DFT results

- rhombohedral MoS3SeW (space group R3m, No. 160), +3% (0001) biaxial strain: GFN1-xTB (tight binding) hole mass (harmonic mean over directions) 1.267 m_e